First-principles data

We ran r²SCAN on the (120) surface of CuRb3Si4 (Pmmn) (remark: may be polar) and found that its surface energy is 0.3 J/m^2.

When TiTlLi2CsO4 (Ima2) is calculated with r²SCAN+rVV10, quasi-harmonic to first order, the r2SCAN-calculated average linear thermal expansivity at room temperature is 16.5 ppm/K, the r²SCAN mean coefficient of linear thermal expansion (CLTE) between 300 and 1000 K is 18.3 ppm/K, the r2SCAN-calculated mean Grüneisen constant at room temperature is 0.99 and the r2SCAN thermal pressure coefficient at room temperature is 2.11 MPa/K.

We ran r²SCAN+rVV10 on Cd4Ca4Sr3Sb4Te5 (R-3m) and found that its mass density is 5.23 g/cm^3, its energy above the convex hull of competing phases is 11 meV atom⁻¹ and its cohesive energy is 3.45 eV per atom.

We ran HSE06 on CuAsO2 (Pbcm) and found that its theoretical lowest direct bandgap is 3.14 eV and its theoretical E_gap with SO coupling is 2.93 eV.

We ran r²SCAN+rVV10 on Ba3Ge5Si (P31m) and found that its mass density is 5.46 g/cm^3, its energy above the convex hull of competing phases is 19 meV atom⁻¹, its cohesive energy is 4.13 eV per atom and its total DOS at the Fermi energy is 0.13 per eV per atom.

We ran PBEsol on Al3CdAg4 (P3m1) and found that its bulk modulus B0 is 101 GPa.

When the (10-1) surface of IrLa2SrO6 (P2_1/c) is calculated with r²SCAN, the surface energy is 1.1 J/m^2.

When KSbS2 (P2_1/c) is calculated with PBEsol, the total (electronic + ionic) dielectric constant ε0 for screening of a point charge is 8.8.

We ran r²SCAN on GdSnI8O23F (P1) (remark: the magnetic order is undecided) and found that its maximum local magnetic moment is 6.84 μ_B, its saturation magnetisation μ_0M_s is 0.14 T and its min(E_non-FM) − EFM is 0.0 meV per magnetic atom.

When Zn13K2Te14 (P4_2/nmc) is calculated with r²SCAN+rVV10, the elongation of the equilibrium crystal shape is 1, the flatness of the equilibrium crystal shape is 2.03, the fractional area of the dominant set of symmetry-equivalent faces on the Wulff polyhedron is 50 %, the mean specific surface energy of the Wulff polyhedron is 0.33 J/m^2, the ΔEf (5 nm particle) is -0.499 eV per atom and the equilibrium morphology sphericity is 0.76.

We ran r²SCAN on the (11-23) surface of ZnRh2Te (R-3m) and found that its vacuum work function is 4.7 eV.

We ran r²SCAN+rVV10 on Pt2NiNa2Si3 (P3m1) and found that its V/N is 20 Å^3/atom.

When Ga2Al2Ge4TeSe3 (R3m) is calculated with r²SCAN+rVV10, the theoretical band-gap energy is 0.9 eV.

We ran r²SCAN on the (120) surface of enargite-type copper selenophosphate and found that its surface energy is 0.2 J/m^2.

We ran r²SCAN on the (111) surface of Sc5CuO8 (C2) and found that its surface energy is 1.1 J/m^2.

When NbBi4O7Cl3 (Cm) is calculated with r²SCAN+D4, the bulk modulus B0 is 66 GPa.

When Ga2NiLa (Cmcm) is calculated with r²SCAN, the formation energy from the elements is -0.7 eV per atom.

We ran r²SCAN+rVV10 on the (20-1) surface of Ca7Ba11B12N24 (C2/m) (remark: perhaps lowered by a distortion) and found that its surface energy is 1.5 J/m^2.

We ran r²SCAN on the (001) surface of Cu4BaO4 (P4/nbm) and found that its vacuum work function is 4.6 eV.

We ran PBEsol on Au2BaO2 (I4_1/amd) and found that its hydrogenic donor ionization energy ED is 14.6 meV, its effective Bohr radius of a hydrogenic donor is 24.4 angstrom and its total (electronic + ionic) dielectric constant ε0 for screening of a point charge is 20.5.

We ran r²SCAN+rVV10 on InPd2Li2 (R-3m) and found that its bulk modulus B0 is 85 GPa.

When Rh2Ni9O12 (C2/m) is calculated with r²SCAN+U, the maximum local magnetic moment is 1.66 μ_B, the saturation magnetisation μ_0M_s is 0.00 T and the min(E_non-FM) − EFM is -74 meV per magnetic atom.

When Ta5O11Cl2 (Amm2) (scheme: MBD-FI, parts: layers) is calculated with HSE06 without dispersion (on r²SCAN+D4's structures), the exfoliation energy per unit area from dispersion-uncorrected HSE06 is -1.0 meV/Å².

We ran r²SCAN on scandium tantalate (I4_1md) and found that its clamped-ion dielectric permittivity ε(∞) is 4.78, its lowest zone-centre optical mode frequency is 99 cm⁻¹, its maximum zone-center phonon frequency with LO-TO splitting is 846 cm⁻¹ and its mean wavenumber of the polar vibrational modes is 195 cm⁻¹.

We ran r²SCAN on Nb2Zr2NaGe2O (P4/nmm) and found that its net spin moment is 0.0 μB per atom.

When SnGa2ZnN4 (Cmc2_1) is calculated with r²SCAN, the net spin moment is 0.0 μB per atom.

When the (113) surface of Nb3Ni2Si (Cmcm) (no spin) is calculated with r²SCAN, the surface energy is 2.1 J/m^2.

When Al7LiO2N6 (Pmc2_1) is calculated with HSE06, the theoretical lowest direct bandgap is 5.46 eV.

We ran r²SCAN on Ta12C11As2 (P-3m1) and found that its V/N is 13 Å^3/atom.

When the (11-1) surface of VAuO4 (C2/c) is calculated with r²SCAN, the ionization potential is 7.7 eV.

When the Si(P) defect in PbP2N4 (Pna2_1) is calculated with r²SCAN+rVV10, against HSE06's band edges, the EA − EV of the dopant is 0.74 eV and the depth ΔE of the deepest defect level from the closer of Ec and Ev is 0.74 eV.

When the (010) surface of GaNbSi (Cmcm) is calculated with r²SCAN (remark: on (010), next to Nb), the r2SCAN H2(g) dissociative chemisorption barrier is 0.34 eV, the activation barrier Ea for H2(ads) dissociation calculated with the r2SCAN functional is 0.48 eV and the H2 dissociation TS energy (r2SCAN) is 0.34 eV.